Simulation summary

compound & case & theory & remark & result \\
\hline
bare TiN(100) & surface Ti atom (bonded to 5 N, and to C of the adsorbate; 0.1 Å above the adsorbate-free surface's top heavy atom; one of 2 alike) beside the adsorbed product of the step InMe2* → InMe* + Me* (earlier: InMe3 dissociates at its bond to Me), coverage 0.86 per nm² & r2SCAN ΔSCF on r2SCAN+rVV10 geometries & its lab check passed, but had no case like this; the program warned about the relaxation's electronic state; the product may have lower forms & ΔE_B(Ti 2p3/2) relative to the substrate line 0.44 eV; Ti 2p3/2 initial-state shift vs. the substrate line 0.40 eV; ΔBE_final(Ti 2p3/2) vs. substrate peak 0.04 eV \\
bare C54-phase TiSi₂(001) & surface Ti atom (bonded to 8 Si, and to N of the adsorbate; 0.1 Å above the adsorbate-free surface's top heavy atom; one of 2 alike) beside intact adsorbed Ti(NMe2)4, surface coverage 0.64 nm⁻² & r2SCAN ΔSCF on r2SCAN+rVV10 geometries & its lab check passed, but had no case like this; the thin slab distorts; the surface is metastable, as it has a lower form; partly dissociated, with a bond stretched by over 18% & ΔE_B(Ti 2p3/2) relative to the substrate line 0.84 eV; Ti 2p3/2 initial-state shift vs. the substrate line 1.12 eV; ΔBE_final(Ti 2p3/2) vs. substrate peak -0.28 eV \\
clean (1̄11)-oriented monoclinic HfO₂ surface & Ti atom (in Cl3Ti; bonded to 3 Cl, and to 2 O of the surface) of the adsorbed product of the step TiCl3* → TiCl2* + Cl* (earlier: TiCl4 dissociates at its bond to Cl), surface coverage 0.76 nm⁻² & PBEsol ΔSCF on r2SCAN+rVV10 geometries & not checked against measurements; the product may have lower forms; less sure, as electrons probably drifted into a level that the hole pulls down; less sure for a transition metal in a compound & titanium 2p3/2 core-electron binding energy shift (ΔCEBE) from Ti bonded to 4 Cl in gaseous TiCl₄ -1.89 eV \\
hydroxylated anatase TiO₂ (001) facet with 4.7 singly coordinated OH groups per nm² & Ti atom (in C6H18N3O3Ti; bonded to 3 N, and to O of the surface) of the adsorbed product of the step O-Ti(NMe2)3* + O3 → O-Ti(NMe2)2(NMeCH2-OOOH)* (earlier: Ti(NMe2)4 binds at O-H and loses NMe2 as HNMe2), surface coverage 0.78 nm⁻² & r2SCAN ΔSCF on r2SCAN+rVV10 geometries & its lab check passed, but had no case like this; the real surface's full reconstruction is left out; the product may have lower forms; less sure for a transition metal in a compound & ΔE_B(Ti 2p3/2) relative to the substrate line -2.07 eV; Ti 2p3/2 initial-state shift vs. the substrate line -2.30 eV; ΔBE_final(Ti 2p3/2) vs. substrate peak 0.23 eV \\
α-quartz SiO2(0001) with 9.7 geminal silanols per nm² & Ti atom (bonded to 4 F, and to 2 O of the surface) of intact adsorbed TiF4, coverage 0.70 per nm² & PBEsol ΔSCF on r2SCAN+rVV10 geometries & not checked against measurements; less sure, as electrons probably drifted into a level that the hole pulls down; less sure for a transition metal in a compound & titanium 2p3/2 core-electron binding energy shift (ΔCEBE) from Ti bonded to 4 F in gaseous TiF₄ -2.21 eV \\
bare α-Al2O3(0001) & Ti atom (bonded to 4 F, and to 3 O of the surface) of intact adsorbed TiF4, coverage 0.73 per nm² & HSE06 ΔSCF on r2SCAN+rVV10 geometries & not checked against measurements; partly dissociated, with a bond stretched by over 18%; less sure, as electrons probably drifted into a level that the hole pulls down; less sure for a transition metal in a compound & titanium 2p3/2 core-electron binding energy shift (ΔCEBE) from Ti bonded to 4 F in gaseous TiF₄ -2.75 eV \\